Calculated properties

With r2SCAN meta-GGA, we obtain for Bi7Ga16MoS32 (I4, tetragonal) a G-modulus of 21 GPa and a Young's modulus of 49 GPa.
Calculations on Cr3CN (Cmcm, orthorhombic) with r2SCAN meta-GGA yield a total magnetic moment per atom of 0.00 μB/atom.